Calculated properties

At the harmonic transition-state theory on optB88-vdW//rev-vdW-DF2 level, the surface reaction Ta(NH)I* → TaI* + NH* on the N termination of ε-phase TaN(10-11) (remark: the same calculation in rev-vdW-DF2 missed its lab check on barriers; the saddle has no imaginary mode on a rigid slab) shows a log10(kf/s⁻¹) at 200 °C of 4.0, a log10(kf/s⁻¹) at 300 °C of 5.5, a log10(kf/s⁻¹) at 400 °C of 6.5 and a log10 kb (s⁻¹ per site, unit coverages) at 300 °C of 8.0.
At the harmonic transition-state theory on optB88-vdW//rev-vdW-DF2 level, the elementary step Rh(CH2CHCH2)3* + O* → Rh(CH2CHCH2)2(CH2CHCH)* + OH* on Rh(211) (remark: the same calculation in rev-vdW-DF2 missed its lab check on barriers) shows a log10(kf/s⁻¹) at 200 °C, per site at unit coverages of -0.6, a log10(kf/s⁻¹) at 300 °C, per site at unit coverages of 1.7, a log10(kf/s⁻¹) at 400 °C, per site at unit coverages of 3.3 and a log10 kb (s⁻¹ per site, unit coverages) at 300 °C of -3.4.
According to harmonic transition-state theory on rev-vdW-DF2, H atom transfer from adsorbed C2H5 to the Al-terminated Al3Ti(110) surface, leaving CH3CH* (remark: this method missed its lab check on barriers) has a log10(kf/s⁻¹) at 200 °C of 3.0, a log10(kf/s⁻¹) at 300 °C of 4.6, a log10(kf/s⁻¹) at 400 °C of 5.7 and a log10 kb (s⁻¹ per site, unit coverages) at 300 °C of 6.3.
At the harmonic transition-state theory on RPBE//rev-vdW-DF2 level, the elementary step SiI2(CH3)2* + * → SiI2CH3* + CH3* on Mo(110) (remark: the path may rise further; it probably has a faster way to split; only an estimate, as no saddle converged; further bonds break past the saddle) shows a log10(kf/s⁻¹) at 200 °C of 11.2, a log10(kf/s⁻¹) at 300 °C of 11.4, a log10(kf/s⁻¹) at 400 °C of 11.5, a log10 kb (s⁻¹ per site, unit coverages) at 300 °C of 11.4 and a log10 of the reaction probability per gas-surface collision at 300 °C of -3.7.
At the harmonic transition-state theory on r2SCAN+rVV10//rev-vdW-DF2 level, F atom transfer from adsorbed Al(CH3)F to the Al-terminated Al3Ta(110) surface, leaving Al(CH3)* (remark: the same calculation in rev-vdW-DF2 missed its lab check on barriers) shows a log10(kf/s⁻¹) at 200 °C of 5.6, a log10(kf/s⁻¹) at 300 °C of 7.0, a log10(kf/s⁻¹) at 400 °C of 8.1 and a log10 kb (s⁻¹ per site, unit coverages) at 300 °C of 13.1.
At the harmonic transition-state theory on rev-vdW-DF2 level, CH3CCH2(a) → CH2CCH2(a) + H(a) on the Al-terminated (001) face of θ-CuAl2 (remark: this method missed its lab check on barriers) shows a log10(kf/s⁻¹) at 200 °C of -1.7, a log10(kf/s⁻¹) at 300 °C of 0.9, a log10(kf/s⁻¹) at 400 °C of 2.7 and a log10 kb (s⁻¹ per site, unit coverages) at 300 °C of 4.2.
According to harmonic transition-state theory on rev-vdW-DF2, the reaction Ru(Me-amd)* → Ru* + Me-amd* on Ru(10-11) (Me-amd: N,N'-dimethylacetamidinate) (remark: this method missed its lab check on barriers) has a log10(kf/s⁻¹) at 200 °C of 9.1, a log10(kf/s⁻¹) at 300 °C of 9.9, a log10(kf/s⁻¹) at 400 °C of 10.6 and a log10 kb (s⁻¹ per site, unit coverages) at 300 °C of 6.8.
According to harmonic transition-state theory on optB88-vdW//rev-vdW-DF2, the reaction CH3N(CH)CHCH(O)N(CH3)CH3* → CH3N(C)CHCH(O)N(CH3)CH3* + H* on Co(0001) (remark: the same calculation in rev-vdW-DF2 missed its lab check on barriers) has a log10(kf/s⁻¹) at 200 °C of 9.3, a log10(kf/s⁻¹) at 300 °C of 10.1, a log10(kf/s⁻¹) at 400 °C of 10.6 and a log10 kb (s⁻¹ per site, unit coverages) at 300 °C of 7.8.
According to harmonic transition-state theory on RPBE//rev-vdW-DF2, SiF3I(ads) → SiF3(ads) + I(ads) on C54-TiSi2(131) (Si/Ti termination, a < b < c) has a log10(kf/s⁻¹) at 200 °C of 11.0, a log10(kf/s⁻¹) at 300 °C of 11.3, a log10(kf/s⁻¹) at 400 °C of 11.6, a log10 kb (s⁻¹ per site, unit coverages) at 300 °C of -3.5 and a log10 of the reaction probability per gas-surface collision at 300 °C of -5.2.
According to harmonic transition-state theory on rev-vdW-DF2, the reaction Ir(CH3CH(CH2)CH3)(CO)3* → Ir(CO)3* + CH3CH(CH2)CH3* on Al/Ir-terminated IrAl(110) (remark: this method missed its lab check on barriers; a lower path, on which other bonds change too, may exist) has a log10(kf/s⁻¹) at 200 °C of -0.9, a log10(kf/s⁻¹) at 300 °C of 1.6, a log10(kf/s⁻¹) at 400 °C of 3.3 and a log10 kb (s⁻¹ per site, unit coverages) at 300 °C of -0.4.
At the harmonic transition-state theory on r2SCAN+rVV10//rev-vdW-DF2 level, the reaction Mo((CH3)3CNH)(NH2)* → Mo((CH3)3CNH)(NH)* + H* on Mo/N-terminated β-Mo2N(001) (remark: the same calculation in rev-vdW-DF2 missed its lab check on barriers; the program warned about an electronic state) shows a log10(kf/s⁻¹) at 200 °C of 2.0, a log10(kf/s⁻¹) at 300 °C of 4.0 and a log10(kf/s⁻¹) at 400 °C of 5.5.
At the harmonic transition-state theory on r2SCAN+rVV10//rev-vdW-DF2 level, the reaction CH2CHO* + O* → CHCHO* + OH* on W(110) (remark: the same calculation in rev-vdW-DF2 missed its lab check on barriers) shows a log10(kf/s⁻¹) at 200 °C, per site at unit coverages of -1.3, a log10(kf/s⁻¹) at 300 °C, per site at unit coverages of 1.2, a log10(kf/s⁻¹) at 400 °C, per site at unit coverages of 3.0 and a log10 kb (s⁻¹ per site, unit coverages) at 300 °C of 7.0.